Computed values

We ran r2SCAN-D4//ωB97X-D3(BJ) on the reactant complex of the gas-phase reaction HfCp2Cl2 + Si(O)(OSiH3)2 → Hf(OSi(OSiH3)2(cyclo[CHCHCHCHCH]))CpCl2 (singlet; second reactant: a molecular model of a silanone, which is an Si=O; surface modeled: silica) (remark: not checked against measurements) and found that its relative enthalpy at 298 K (vs. separated reactants) is -75.6 kJ/mol.
We ran PBE0-D3(BJ)//ωB97X-D3(BJ) on the reactant complex of the gas-phase oxidative addition Ir(acac)(CO) + HI → IrH(acac)I(CO) (singlet; acac: acetylacetonate) (remark: not checked against measurements) and found that its relative enthalpy at 298 K (vs. separated reactants) is -128.8 kJ/mol.
We ran ωB97M-V//ωB97X-D3(BJ) on the reactant complex of the gas-phase abstraction Mo(PhEt)2 + OH → Mo(cyclo[C(CHCH3)CHCHCHCHCH])(PhEt) + H2O (doublet; PhEt: ethylbenzene) (remark: not checked against measurements) and found that its relative enthalpy at 298 K (vs. separated reactants) is -113.8 kJ/mol.
When the product complex (PC) for the silylation AlH(CH3)2(g) + Si2Cl6(g) → AlH(SiCl3)(CH3)(g) + SiCl3CH3(g) (singlet) is calculated with PW6B95-D3(BJ)//ωB97X-D3(BJ) (remark: not checked against measurements), the relative enthalpy at 298 K (vs. separated reactants) is -81.4 kJ/mol.
When the HfI4···SiH(OSiH3)3 reactant complex on the gas-phase pathway to HfHI3 + SiI(OSiH3)3 (singlet; second reactant: a molecular model of a hydride; surface modeled: silica) is calculated with PW6B95-D3(BJ)//ωB97X-D3(BJ) (remark: not checked against measurements), the relative enthalpy at 298 K (vs. separated reactants) is -49.6 kJ/mol.
When the encounter complex for gas-phase conversion of TaF5 and SiH2Cl2 into TaHF4 and SiHCl2F by ligand exchange (singlet) is calculated with ωB97M-V//ωB97X-D3(BJ) (remark: not checked against measurements), the relative enthalpy at 298 K (vs. separated reactants) is -32.1 kJ/mol.
We ran PBE0-D3(BJ)//ωB97X-D3(BJ) on the reactant complex of the gas-phase abstraction ZrCl4 + SiCl3 → ZrCl3 + SiCl4 (doublet) (remark: not checked against measurements) and found that its relative enthalpy at 298 K (vs. separated reactants) is -25.6 kJ/mol.
When the MoF6···Si(NH2)4 reactant complex on the gas-phase pathway to Mo(NH2)F5 + SiF(NH2)3 (singlet; second reactant: a molecular model of an amino group; surface modeled: silicon nitride) is calculated with PW6B95-D3(BJ)//ωB97X-D3(BJ) (remark: not checked against measurements), the relative enthalpy at 298 K (vs. separated reactants) is -66.1 kJ/mol.
When the reactant complex of the gas-phase oxidative addition MoCp(CO)(NO) + HCl → MoHCpCl(CO)(NO) (singlet) is calculated with r2SCAN-D4//ωB97X-D3(BJ) (ωB97X-V for some structures) (remark: not checked against measurements), the relative enthalpy at 298 K (vs. separated reactants) is -74.2 kJ/mol.
We ran PW6B95-D3(BJ)//ωB97X-D3(BJ) on the reactant complex of the gas-phase ligand exchange Nb(CH3)3Cl2 + SiH2Cl2 → Nb(CH3)2Cl3 + SiH2ClCH3 (singlet) (remark: not checked against measurements) and found that its relative enthalpy at 298 K (vs. separated reactants) is -15.7 kJ/mol.
When the product complex of the gas-phase reaction HN(CH3)2 + Si(OCH3)(OSiH3)3 → Si(OH)(OSiH3)3 + N(CH3)3 (singlet; second reactant: a molecular model of a methoxy group; surface modeled: silica) is calculated with ωB97M-V//ωB97X-D3(BJ) (remark: not checked against measurements), the relative enthalpy at 298 K (vs. separated reactants) is -86.3 kJ/mol.
When the gas-phase TiBr4 + AlCl3 ligand-exchange product complex before dissociation into TiBr3Cl and AlBrCl2 (singlet) is calculated with PBE0-D3(BJ)//ωB97X-D3(BJ) (remark: not checked against measurements), the relative enthalpy at 298 K (vs. separated reactants) is -57.7 kJ/mol.
We ran PW6B95-D3(BJ)//ωB97X-D3(BJ) on an intermediate of the gas-phase ligand exchange Ir(CH2CHCHCH2)Cp + AlH3 → IrH(CH2CHCHCH2) + AlH2Cp (singlet, with both the old and the new bonds) (remark: not checked against measurements) and found that its relative enthalpy at 298 K (vs. separated reactants) is -85.0 kJ/mol.
We ran PBE0-D3(BJ)//ωB97X-D3(BJ) on the reactant complex of the gas-phase reaction MoOF4 + cyclo[NHSiH2NHSiH2] → MoO(cyclo[NSiH2NHSiH2])F3 + HF (singlet; second reactant: a molecular model of a silazane ring of two Si; surface modeled: silicon nitride) (remark: not checked against measurements; a structure keeps a stray imaginary mode) and found that its relative enthalpy at 298 K (vs. separated reactants) is -74.4 kJ/mol.
We ran PBE0-D3(BJ)//ωB97X-D3(BJ) on the reactant complex of the gas-phase abstraction Ti(N(CH3)2)4 + CH3 → Ti(CH3NCH2)(N(CH3)2)3 + CH4 (doublet) (remark: not checked against measurements) and found that its relative enthalpy at 298 K (vs. separated reactants) is -7.5 kJ/mol.
We ran PW6B95-D3(BJ)//ωB97X-D3(BJ) on the product complex (PC) for the silylation Nb(CH3O)5(g) + SiH4(g) → Nb(CH3O)4(SiH3)(g) + CH3OH(g) (singlet) (remark: not checked against measurements) and found that its relative enthalpy at 298 K (vs. separated reactants) is 66.8 kJ/mol.
We ran r2SCAN-D4//ωB97X-D3(BJ) on the reactant complex of the gas-phase protolysis Cu(iPr-amd) + CH3OH → Cu(CH3O) + HiPr-amd (singlet; HiPr-amd: N,N'-diisopropylacetamidine, iPr-amd: N,N'-diisopropylacetamidinate) (remark: not checked against measurements) and found that its relative enthalpy at 298 K (vs. separated reactants) is -105.5 kJ/mol.
We ran PBE0-D3(BJ)//ωB97X-D3(BJ) on the reactant complex of the gas-phase oxidative addition Ir(C2H4)Cp + CH3OH → IrH(C2H4)(CH3O)Cp (singlet) (remark: not checked against measurements) and found that its relative enthalpy at 298 K (vs. separated reactants) is -66.3 kJ/mol.
We ran PW6B95-D3(BJ)//ωB97X-D3(BJ) on the gas-phase complex formed between WCl5 and Si(OH)2(OSiH3)2 before they react to yield W(OSi(OH)(OSiH3)2)Cl4 and HCl (doublet; second reactant: a molecular model of a geminal silanol; surface modeled: silica) (remark: not checked against measurements; strong spin-orbit coupling is left out) and found that its relative enthalpy at 298 K (vs. separated reactants) is -89.0 kJ/mol.
We ran PBE0-D3(BJ)//ωB97X-D3(BJ) on the pre-reaction complex of the gas-phase addition WO2Cl2 + HCHO → W(HCOO)(OH)Cl2 (singlet) (remark: not checked against measurements; strong spin-orbit coupling is left out) and found that its relative enthalpy at 298 K (vs. separated reactants) is -37.2 kJ/mol.
When the product complex of the gas-phase ligand exchange TiBr4 + Al(C2H5)3 → Ti(C2H5)Br3 + Al(C2H5)2Br (singlet) is calculated with ωB97M-V//ωB97X-D3(BJ) (remark: not checked against measurements), the relative enthalpy at 298 K (vs. separated reactants) is -99.2 kJ/mol.
We ran PBE0-D3(BJ)//ωB97X-D3(BJ) on the reactant complex of the gas-phase reaction HfCp2Cl2 + HOSiH2OSiH2OH → Hf(OSiH2OSiH2OH)Cp2Cl + HCl (singlet; path: proton relay through the neighboring OH; second reactant: a molecular model of a pair of neighbouring silanols; surface modeled: silica) (remark: not checked against measurements) and found that its relative enthalpy at 298 K (vs. separated reactants) is -49.2 kJ/mol.
We ran ωB97M-V//ωB97X-D3(BJ) on the reactant complex of the gas-phase oxidative addition RhCp(CO) + HCl → RhHCpCl(CO) (singlet) (remark: not checked against measurements) and found that its relative enthalpy at 298 K (vs. separated reactants) is -64.1 kJ/mol.
When the pre-reactive complex for the protonolysis reaction BBr3 + HCOOH → BBr2OCHO + HBr in the gas phase (singlet) is calculated with PBE0-D3(BJ)//ωB97X-D3(BJ) (remark: not checked against measurements), the relative enthalpy at 298 K (vs. separated reactants) is -50.0 kJ/mol.
When an intermediate of the gas-phase oxidative addition Ir(acac)(CO) + CH4 → IrH(acac)(CH3)(CO) (singlet, with both the old and the new bonds; acac: acetylacetonate) is calculated with PBE0-D3(BJ)//ωB97X-D3(BJ) (remark: not checked against measurements), the relative enthalpy at 298 K (vs. separated reactants) is -86.7 kJ/mol.
We ran PW6B95-D3(BJ)//ωB97X-D3(BJ) on the reactant complex of the gas-phase reaction MoOF4 + SiH3OSiOSiH3 → MoO(SiF(OSiH3)2)F3 (singlet; second reactant: a molecular model of a twofold Si, which is a silylene; surface modeled: silica) (remark: not checked against measurements) and found that its relative enthalpy at 298 K (vs. separated reactants) is -51.2 kJ/mol.
We ran ωB97M-V//ωB97X-D3(BJ) on the reactant complex of the gas-phase reaction CoCp(CO) + Si(NH2)(OSiH3)3 → CoH(NHSi(OSiH3)3)Cp(CO) (triplet; second reactant: a molecular model of an amino group on oxide; surface modeled: silicon oxynitride) (remark: not checked against measurements) and found that its relative enthalpy at 298 K (vs. separated reactants) is -57.2 kJ/mol.
We ran r2SCAN-D4//ωB97X-D3(BJ) on the pre-reactive complex for the protonolysis reaction MoO2Br2 + N2H4 → MoO2(NH2NH)Br + HBr in the gas phase (singlet) (remark: not checked against measurements) and found that its relative enthalpy at 298 K (vs. separated reactants) is -84.5 kJ/mol.
When the product complex of the gas-phase reaction Hf(MeCp)2(CH3)2 + Si(OH)2(OSiH3)2 → Hf(OSi(OH)(OSiH3)2)(MeCp)(CH3)2 + MeCpH (singlet; second reactant: a molecular model of a geminal silanol; surface modeled: silica; MeCpH: 1-methylcyclopentadiene) is calculated with r2SCAN-D4//ωB97X-D3(BJ) (remark: not checked against measurements), the relative enthalpy at 298 K (vs. separated reactants) is -58.9 kJ/mol.
When the encounter complex for gas-phase conversion of SiCl(CH3)3 and BH3 into SiH(CH3)3 and BH2Cl by ligand exchange (singlet) is calculated with PBE0-D3(BJ)//ωB97X-D3(BJ) (remark: not checked against measurements), the relative enthalpy at 298 K (vs. separated reactants) is -32.5 kJ/mol.
When the product complex of the gas-phase ligand exchange Ni(tmeda)Cl2 + AlH3 → NiH(tmeda)Cl + AlH2Cl (triplet; tmeda: tetramethylethylenediamine) is calculated with r2SCAN-D4//ωB97X-D3(BJ) (remark: not checked against measurements), the relative enthalpy at 298 K (vs. separated reactants) is -165.8 kJ/mol.
We ran PBE0-D3(BJ)//ωB97X-D3(BJ) on the gas-phase HfCl4 + Zn(C2H5)2 ligand-exchange product complex before dissociation into Hf(C2H5)Cl3 and Zn(C2H5)Cl (singlet) (remark: not checked against measurements) and found that its relative enthalpy at 298 K (vs. separated reactants) is -48.4 kJ/mol.